Computed values

When the (111) rocksalt BaO surface (on: cation) is calculated with r²SCAN (remark: with the H2O split), the H<sub>2</sub>O adsorption energy at a metal or metalloid cation site is -2.38 eV.

When the (01-12) surface of TbCuO2 (R-3m) is calculated with r²SCAN, the H<sub>2</sub>O adsorption energy at a metal or metalloid cation site is -0.90 eV, the NH<sub>3</sub> adsorption energy at a metal or metalloid cation site is -0.91 eV and the ΔΔE_ads(H<sub>2</sub>O − NH<sub>3</sub>) at a metal/metalloid ion site is 0.01 eV.

We ran r²SCAN on the (0001) MgHfO<sub>3</sub> surface (R-3, no. 148) (on: cation) and found that its H<sub>2</sub>O adsorption energy at a metal or metalloid cation site is -0.98 eV, its NH<sub>3</sub> adsorption energy at a metal or metalloid cation site is -1.06 eV and its ΔΔE_ads(H<sub>2</sub>O − NH<sub>3</sub>) at a metal/metalloid ion site is 0.09 eV.

When the (10-10) surface of Li2PbSiO4 (P3121) (on: cation) is calculated with r²SCAN, the H<sub>2</sub>O adsorption energy at a metal or metalloid cation site is -1.13 eV, the NH<sub>3</sub> adsorption energy at a metal or metalloid cation site is -0.75 eV and the ΔΔE_ads(H<sub>2</sub>O − NH<sub>3</sub>) at a metal/metalloid ion site is -0.38 eV.

We ran r2SCAN+U on the (001) NaNdFeWO<sub>6</sub> surface (P2<sub>1</sub>, no. 4) and found that its H<sub>2</sub>O adsorption energy at a metal or metalloid cation site is -1.09 eV, its CO adsorption energy at a metal or metalloid cation site is -0.44 eV and its ΔΔE_ads(CO − H<sub>2</sub>O) at a metal/metalloid ion site is 0.65 eV.

When the (010) Ni<sub>2</sub>V<sub>2</sub>O<sub>7</sub> surface (P2<sub>1</sub>/c, no. 14) is calculated with r2SCAN+U, the H<sub>2</sub>O adsorption energy at a metal or metalloid cation site is -1.11 eV, the CO adsorption energy at a metal or metalloid cation site is -0.63 eV and the ΔΔE_ads(CO − H<sub>2</sub>O) at a metal/metalloid ion site is 0.48 eV.

We ran r2SCAN+U on the (010) orthorhombic NaMnO<sub>2</sub> surface and found that its H<sub>2</sub>O adsorption energy at a metal or metalloid cation site is -0.56 eV, its CO adsorption energy at a metal or metalloid cation site is -0.13 eV and its ΔΔE_ads(CO − H<sub>2</sub>O) at a metal/metalloid ion site is 0.44 eV.

When the (11-3) Hf<sub>7</sub>TiO<sub>16</sub> surface (P-1, no. 2) is calculated with r²SCAN (remark: with the H2O split), the H<sub>2</sub>O adsorption energy at a metal or metalloid cation site is -1.94 eV and the ΔΔE_ads(H<sub>2</sub>O − NH<sub>3</sub>) at a metal/metalloid ion site is -0.40 eV.

When the (0001) Mn<sub>3</sub>TeO<sub>6</sub> surface (R-3, no. 148) is calculated with r2SCAN+U (remark: with the H2O split), the H<sub>2</sub>O adsorption energy at a metal or metalloid cation site is -0.95 eV and the ΔΔE_ads(H<sub>2</sub>O − NH<sub>3</sub>) at a metal/metalloid ion site is -0.05 eV.

We ran r²SCAN on the (110) Ca<sub>2</sub>Fe<sub>7</sub>O<sub>11</sub> surface (C2/m, no. 12) and found that its H<sub>2</sub>O adsorption energy at a metal or metalloid cation site is -1.30 eV, its NH<sub>3</sub> adsorption energy at a metal or metalloid cation site is -1.13 eV and its ΔΔE_ads(H<sub>2</sub>O − NH<sub>3</sub>) at a metal/metalloid ion site is -0.16 eV.

We ran r2SCAN+U on the (110) Ge<sub>2</sub>VO<sub>6</sub> surface (C2/c, no. 15) and found that its H<sub>2</sub>O adsorption energy at a metal or metalloid cation site is -0.98 eV, its NH<sub>3</sub> adsorption energy at a metal or metalloid cation site is -0.92 eV and its ΔΔE_ads(H<sub>2</sub>O − NH<sub>3</sub>) at a metal/metalloid ion site is -0.06 eV.

When the (001) surface of Ba2TaO5 (Pnma) is calculated with r²SCAN, the H<sub>2</sub>O adsorption energy at a metal or metalloid cation site is -0.87 eV, the CO adsorption energy at a metal or metalloid cation site is -0.26 eV and the ΔΔE_ads(CO − H<sub>2</sub>O) at a metal/metalloid ion site is 0.61 eV.

We ran r²SCAN on the (110) Sr<sub>2</sub>InTaO<sub>6</sub> surface (I4/m, no. 87) (remark: with the H2O split) and found that its H<sub>2</sub>O adsorption energy at a metal or metalloid cation site is -1.86 eV and its ΔΔE_ads(CO − H<sub>2</sub>O) at a metal/metalloid ion site is 1.36 eV.

We ran r2SCAN+U on the (110) surface of NiO (Fm-3m) (on: cation) (remark: with the H2O split) and found that its H<sub>2</sub>O adsorption energy at a metal or metalloid cation site is -2.50 eV.

We ran r2SCAN+U on the (100) surface of Mg3NiO4 (I4/mmm) (on: cation) and found that its H<sub>2</sub>O adsorption energy at a metal or metalloid cation site is -0.62 eV, its NH<sub>3</sub> adsorption energy at a metal or metalloid cation site is -0.64 eV and its ΔΔE_ads(H<sub>2</sub>O − NH<sub>3</sub>) at a metal/metalloid ion site is 0.02 eV.

We ran r2SCAN+U on the (10-11) MgMnTi<sub>2</sub>O<sub>6</sub> surface (R3, no. 146) and found that its H<sub>2</sub>O adsorption energy at a metal or metalloid cation site is -1.36 eV, its NH<sub>3</sub> adsorption energy at a metal or metalloid cation site is -1.36 eV and its ΔΔE_ads(H<sub>2</sub>O − NH<sub>3</sub>) at a metal/metalloid ion site is 0.00 eV.